Calculated properties

HSE06 (relaxed in HSE06) gives O_i defect in amorphous In-Zn oxide, cation ratio In:Zn = 1:1 (at a site where it rests at charge 0 as a peroxide ion, with O bonded to Zn at 2.08 Å, In at 2.18 Å, and O bonded to Zn at 1.96 Å, In at 2.19 Å, Zn at 2.36 Å) (remark: a learned potential made the glass; not checked against measurements, and a related check on crystals missed; one site in one model) an effective Hubbard correlation energy U of the defect of -0.76 eV.
HISS gives interstitial O in amorphous In-Ga-Zn oxide (In:Ga:Zn = 3:1:1) (at a site where it rests at charge 0 as a peroxide ion, with O bonded to In at 2.26 Å, In at 2.29 Å, In at 2.31 Å, and O bonded to In at 2.27 Å, In at 2.28 Å) (remark: a learned potential made the glass; not checked against measurements, and a related check on crystals missed; a single hole may be bound too weakly; one site in one model) an effective Hubbard correlation energy U of the defect of -0.39 eV.
HSE06 (relaxed in HSE06) predicts that a substitutional nitrogen impurity (N_O) in an amorphous oxide of Ga and Zn in the atomic ratio 1:5 (at the oxygen site bound to zinc at 1.88 and 1.90 Å and to gallium at 1.98 Å before defect formation) (remark: a learned potential made the glass; not checked against measurements, and a related check on crystals missed; one site in one model; includes a lasting rearrangement of the glass) has an effective Hubbard correlation energy U of the defect of -0.30 eV.
HSE06 (relaxed in HSE06) predicts that N_O in amorphous In-Ga-Zn-O (In:Ga:Zn = 10:1:1) (O site originally coordinated by four In atoms at 2.11, 2.18, 2.20 and 2.44 Å) (remark: a learned potential made the glass; not checked against measurements, and a related check on crystals missed; one site in one model) has an effective Hubbard correlation energy U of the defect of -0.54 eV.
DFT-r2SCAN gives interstitial oxygen in amorphous indium gallium zinc oxide (In:Ga:Zn = 1:3:2) (where the defect of charge 0 is a peroxide species, first O coordinated to Ga at 1.87 Å and Zn at 2.05 Å, second to Zn at 2.07 Å and In at 2.14 Å) (remark: a learned potential made the glass; not checked against measurements, and a related check on crystals missed; a single hole may be bound too weakly; one site in one model; a lower form of another sort isn't counted) an effective Hubbard correlation energy U of the defect of -0.61 eV.
DFT-r2SCAN gives an O vacancy near the interface of amorphous HfO2 on amorphous InGa3Zn2O8 (2.5 Å into the amorphous InGa3Zn2O8 from interface 1, at a site bonded to 2 Ga + 1 In) (remark: one site in one model; includes a wider rearrangement of the stack; not converged with the cell's size; a lower structure may be missing; the same calculation in HSE06 missed its lab check) an effective correlation energy U_eff at charge state +1 of -0.83 eV.
DFT-r2SCAN gives O interstitial defect in a low-density amorphous InGaZnO4 network (5.24 g cm⁻³) (site hosting a peroxide anion at net defect charge 0, cation–O distances 1.89 Å (Ga) and 2.11 Å (Zn) for one atom, 1.93 Å (Ga) and 2.18 Å (Zn) for the other) (remark: a learned potential made the glass; not checked against measurements, and a related check on crystals missed; a single hole may be bound too weakly; one site in one model; a lower form of another sort isn't counted; the holes would rather be in the valence band) an effective Hubbard correlation energy U of the defect of -1.06 eV.
TASK gives a Si dangling bond (backed by three Si, a centre of the Pb family) near the interface of SiO2 on Si0.75Ge0.25(110) strained to the silicon lattice (0.8 angstroms inside the Si0.75Ge0.25 from interface 2) (remark: one site in one model; the same calculation in HSE06 failed its lab check on Si and SiC) an effective correlation energy U_eff at charge state 0 of 1.02 eV.
HSE06 (relaxed in HSE06) predicts that a substitutional nitrogen impurity (N_O) in an amorphous oxide of In and Zn in the atomic ratio 1:5 (O site, d(O–Zn) = 2.02, 2.04, 2.05 Å and d(O–In) = 2.30 Å in the defect-free cell) (remark: a learned potential made the glass; not checked against measurements, and a related check on crystals missed; one site in one model) has an effective Hubbard correlation energy U of the defect of -0.51 eV.
TASK gives the SiO2/4H-SiC(1-100) interface with one nearby Si atom replaced by C (1.1 Å into the 4H-SiC from interface 1, at a site bonded to 3 C + 1 O) (remark: one site in one model; includes a wider rearrangement of the stack; its rebonding leaves an atom further out short of a bond; the same calculation in HSE06 missed its lab check) an effective correlation energy U_eff at charge state +1 of 0.27 eV.
TASK predicts that an O vacancy near the interface of amorphous SiO2 on amorphous InGaZnO4 (4.3 Å into the amorphous SiO2 from interface 2, at a site bonded to 2 Si) (remark: one site in one model; includes a wider rearrangement of the stack; not converged with the cell's size; the same calculation in HSE06 missed its lab check) has an effective correlation energy U_eff at charge state +1 of -3.78 eV.
TASK gives a Si dangling bond (backed by two Si and one Ge, a model of the Pb1 centre) near the interface of SiO2 on Si0.5Ge0.5(001) strained to the silicon lattice (1.0 angstroms inside the Si0.5Ge0.5 from interface 1) (remark: one site in one model; the same calculation in HSE06 failed its lab check on Si and SiC) an effective correlation energy U_eff at charge state 0 of 1.01 eV.
DD-PBE0 gives N_O in amorphous In-Ga-Zn-O (In:Ga:Zn = 1:4:1) (site: O, original bonds: O–Ga 1.88 Å, O–Ga 1.89 Å, O–Ga 2.00 Å) (remark: a learned potential made the glass; not checked against measurements, and a related check on crystals missed; a single hole may be bound too weakly; one site in one model; may include the glass's own relaxation; includes a lasting rearrangement of the glass) an effective Hubbard correlation energy U of the defect of -0.29 eV.
DFT-HSE06 predicts that amorphous indium gallium oxide (In:Ga = 1:1) with self-trapped holes forming a peroxide defect of charge +2 (on atoms within a few angstroms of one oxygen site at the valence band top, originally bonded to gallium at 1.87 Å and indium at 2.04 and 2.23 Å) (remark: a learned potential made the glass; not checked against measurements, and a related check on crystals missed; a single hole may be bound too weakly; one site in one model; a lower form of another sort isn't counted) has an effective Hubbard correlation energy U of the defect of -0.77 eV.
DFT-HSE06 predicts that N_O in amorphous In-Ga-Zn-O (In:Ga:Zn = 2:1:1) (oxygen site, original nearest neighbors: Ga 1.84 Å, Zn 1.86 Å, In 2.14 Å) (remark: a learned potential made the glass; not checked against measurements, and a related check on crystals missed; a single hole may be bound too weakly; one site in one model; includes a lasting rearrangement of the glass) has an effective Hubbard correlation energy U of the defect of -0.80 eV.
TASK predicts that nitrogen vacancy near the Si2N2O/Si(001) interface (d = 0.4 Å into Si from interface 2, 3 bonded Si neighbours) (remark: one site in one model; the carrier is trapped on other atoms nearby; the same calculation in HSE06 missed its lab check) has an effective correlation energy U_eff at charge state +1 of 2.04 eV.
HSE06 (relaxed in HSE06) predicts that N_O in amorphous In-Ga-Zn-O (In:Ga:Zn = 3:2:1) (at the oxygen site bound to gallium at 1.85 and 1.88 Å and to indium at 2.20 Å before defect formation) (remark: a learned potential made the glass; not checked against measurements, and a related check on crystals missed; one site in one model) has an effective Hubbard correlation energy U of the defect of 0.43 eV.
DFT-HSE06 predicts that a substitutional nitrogen impurity (N_O) in an amorphous oxide of In and Zn in the atomic ratio 5:1 (at the oxygen site bound to zinc at 1.86 and 1.98 Å and to indium at 2.04 Å before defect formation) (remark: a learned potential made the glass; not checked against measurements, and a related check on crystals missed; a single hole may be bound too weakly; one site in one model) has an effective Hubbard correlation energy U of the defect of 0.76 eV.
HISS predicts that self-trapped holes (a peroxide at charge +2) in amorphous In-Ga-Zn oxide (In:Ga:Zn = 5:1:3) (on atoms within a few Å of an O site at the top of the valence band, originally bonded to Zn at 1.98 Å, Ga at 1.99 Å, Zn at 2.16 Å, In at 2.16 Å) (remark: a learned potential made the glass; not checked against measurements, and a related check on crystals missed; a single hole may be bound too weakly; one site in one model) has an effective Hubbard correlation energy U of the defect of -1.36 eV.
TASK gives interstitial H near the Si3N4/Si(001) interface (8.5 Å into the Si from interface 1, bonded to 2 Si at charge +1, bonded to 1 Si at charge -1) (remark: one site in one model; the same calculation in HSE06 missed its lab check) an effective correlation energy U_eff at charge state 0 of -0.10 eV.
HSE06 (relaxed in HSE06) predicts that amorphous gallium zinc oxide (Ga:Zn = 1:1) with self-trapped holes forming a peroxide defect of charge +2 (on atoms within a few Å of an O site at the VBM, initial O–Zn bond lengths 1.90, 1.91 and 1.93 Å) (remark: a learned potential made the glass; not checked against measurements, and a related check on crystals missed; one site in one model) has an effective Hubbard correlation energy U of the defect of -0.44 eV.
DFT-HSE06 predicts that a Si dangling bond (three Si back bonds) near the interface of Hf0.5Zr0.5O2/SiO2/Si(001) (d = 0.7 Å into Si, interface 4: lower Si(001)/SiO2) (remark: one site in one model; this method failed its lab check) has an effective correlation energy U_eff at charge state 0 of 0.86 eV.
DFT-HSE06 predicts that a missing oxygen atom near the interface of o-Hf0.5Zr0.5O2(100) on a-SiO2 (site in the amorphous SiO2 film, 4.4 Å off interface 1, CN = 2 (Si)) (remark: one site in one model; not converged with the cell's size; this method missed its lab check) has an effective correlation energy U_eff at charge state +1 of -0.04 eV.
DFT-HSE06 predicts that an O vacancy near the interface of HfO2 on SiO2 on Si(001) (2.7 Å from interface 2 (first SiO2/HfO2 interface), on the a-HfO2 side, 3 Hf in the site's coordination shell) (remark: one site in one model; a lower structure may be missing; this method missed its lab check) has an effective correlation energy U_eff at charge state +1 of 0.09 eV.